DFT results

wurtzite SiC, uniaxial strain ε = -1.2% along [1-100]; DFT-PBEsol; strain energy: 2.322 meV atom⁻¹; stress along the uniaxial loading direction (positive for tension): -5.782 GPa
Na2SnTeO6 [R3], +2% uniaxial strain along [0001]; DFT-r2SCAN; strain energy: 1.385 meV atom⁻¹; stress along the uniaxial loading direction (positive for tension): 1.674 GPa
ZrTiSnS6 [P3m1], uniaxial strain ε = +2% along [11-20]; rVV10 (remark: doubtful: the cells may differ in a second way, such as a distortion that only some of them made, so their differences needn't come from the stated change); strain energy: 2.851 meV atom⁻¹
LiIrTe2 [P-3m1], +4.5% shear, axes [11-20] and [1-100]; r2SCAN+SOC; strain energy: 7.372 meV atom⁻¹; shearing stress: 2.370 GPa
InSe [C2/m], (100) biaxial strain, ε = -1.5%; optB88-vdW (remark: doubtful: it relaxed to a cell whose proportions differ from the given one's by over 8%); strain energy: 2.195 meV atom⁻¹; avg. in-plane stress (+ = tension): -0.816 GPa
RbPtO6I [P312], (11-20) biaxial strain, ε = +0.8%; DFT-PBEsol; strain energy: 0.599 meV atom⁻¹; avg. in-plane stress (+ = tension): 0.721 GPa
HfAg5 [P4/mmm], (001) biaxial strain, ε = +1%; DFT-HSE06 (remark: doubtful); strain energy: 1.230 meV atom⁻¹
ZnTiN2 [I-42d], +3.38% shear strain between [001] and [100]; PET-OMAD-S (machine-learned potential); strain energy: 2.968 meV atom⁻¹; shearing stress: 2.452 GPa
ordered BaSe0.25Te0.75 [Pmmm], (001) biaxial strain, ε = -1.6%; DFT (LDA); strain energy: 4.866 meV atom⁻¹; avg. in-plane stress (+ = tension): -1.169 GPa
ordered Mg0.75Zn0.25O [Cmmm], (001) biaxial strain, ε = -1%; DFT-PBEsol; strain energy: 2.371 meV atom⁻¹; avg. in-plane stress (+ = tension): -3.774 GPa
TiV4W [F-43m], (001) biaxial strain, ε = +1%; SevenNet-l3i5 (machine-learned potential); strain energy: 1.881 meV atom⁻¹; avg. in-plane stress (+ = tension): 2.023 GPa
La2NbAsO8 [I-4m2], (100) in-plane biaxial strain of +2%, no out-of-plane cell relaxation; BEEF-vdW; strain energy: 9.741 meV atom⁻¹; avg. in-plane stress (+ = tension): 4.864 GPa
In5GaAsPSb4 [Cm], uniaxial strain ε = +1% along [100]; DFT-PBEsol; strain energy: 0.453 meV atom⁻¹; stress along the uniaxial loading direction (positive for tension): 0.475 GPa
MgTe [Fm-3m], (001) biaxial strain, ε = +1%; DFT-r2SCAN; strain energy: 1.679 meV atom⁻¹; avg. in-plane stress (+ = tension): 1.004 GPa
AgCuZnSiSe4 [I-4], (100) biaxial strain, ε = -1%; DFT-PBEsol; strain energy: 0.988 meV atom⁻¹; avg. in-plane stress (+ = tension): -0.720 GPa
open-framework Si (Si24) [Cmcm], +3.38% shear, axes [010] and [001]; spline MEAM (force field); strain energy: 2.454 meV atom⁻¹; shearing stress: 1.104 GPa
Mg2PbSiSb4 [I-4], (001) in-plane biaxial strain of +1.6%, no out-of-plane cell relaxation; vdW-DF2; strain energy: 3.838 meV atom⁻¹; avg. in-plane stress (+ = tension): 1.019 GPa
LiNbO3-type ZnGeO3 [R3c], uniaxial strain ε = -2% along [11-20]; DFT-r2SCAN; strain energy: 4.012 meV atom⁻¹; stress along the uniaxial loading direction (positive for tension): -6.725 GPa
SrRhSn [P4/nmm], +1% uniaxial strain along [110]; MACE-MPA-0 (machine-learned potential); strain energy: 0.404 meV atom⁻¹; stress along the uniaxial loading direction (positive for tension): 0.467 GPa
B2NP [R3m], (10-10) biaxial strain, ε = +4.5%; WC; strain energy: 56.35 meV atom⁻¹; avg. in-plane stress (+ = tension): 20.86 GPa
GaAl3As2PSb [Pm], (001) in-plane biaxial strain of +1%, no out-of-plane cell relaxation; DFT-PBEsol; strain energy: 2.407 meV atom⁻¹; avg. in-plane stress (+ = tension): 1.594 GPa
Cu2HgSiSTe2Se [Cm], +2.4% shear, axes [001] and [010]; SOGGA; strain energy: 1.051 meV atom⁻¹; shearing stress: 0.595 GPa
GaAl2P2Sb [I-4m2], under uniaxial strain of -3.6% in the [001] direction, other dimensions fixed; DFT-PBEsol; strain energy: 10.88 meV atom⁻¹; stress along the uniaxial loading direction (positive for tension): -4.090 GPa
Pt8NiPd [P4/m], (001) biaxial strain, ε = -1.6%; HSEsol (remark: doubtful); strain energy: 6.779 meV atom⁻¹; avg. in-plane stress (+ = tension): -4.684 GPa